Calculated properties

compound & system & method & remark & log10[uptake rate on W(110) / uptake rate on TiO$_2$] at 150 °C & log10[uptake rate on W(110) / uptake rate on TiO$_2$] at 250 °C & log10[uptake rate on W(110) / uptake rate on TiO$_2$] at 350 °C \\
\hline
bare W(110) as against amorphous TiO$_2$ with 4.1 × 10¹⁴ OH/cm² & initial uptake of tetrakis(dimethylamido)hafnium after the inhibitor butanal (100 Pa; a full layer wherever it stays), precursor at 10 Pa & transition-state theory on rev-vdW-DF2//r2SCAN+rVV10 (no better than guessing on published processes) & this method missed its lab check on sticking probabilities; first steps on ideal surfaces, not a film's selectivity; one patch of a glass that a learned potential made; this approach missed its lab check on selectivity; uptake on TiO2 is rough; uptake on W(110) may be too high & -19.7 & -18.0 & -16.8 \\